According to rev-vdW-DF2, Sn5C3Ge2 in P3m1, no. 156 has a heat of formation of 0.77 eV per atom.

At the PBEsol+DMFT level, TaHfVO6 in P4_2nm, no. 102 shows a long-time d-shell moment in the paramagnet (maximum over sites) of 1.948 μ_B and a maximum instantaneous local moment of a d shell of 2.144 μ_B.